Sn3Se4 (No. 55) | optB88-vdW (remark: doubtful: it includes the strain energy of another functional's geometry) | ΔE_f: -0.38 eV/atom
Pb3Ge2S2Se3 (No. 160) | DFT-r2SCAN | ΔE_f: -0.45 eV/atom